Computed values

MgO (Fm-3m), B on Mg's site next to N on O's site, charge -2, C4v symmetry; r2SCAN meta-GGA; boron–nitrogen bond distance in the defect center 1.331 Å; total magnetic moment (spin contribution) 0 Bohr magnetons
wurtzite aluminum nitride (P63mc), substitutional boron on the aluminum site paired with a vacant aluminum site, C1-symmetric defect with net charge -1; HSE06 at r2SCAN's lattice; length of the shortest B–N bond at the defect center 1.591 Å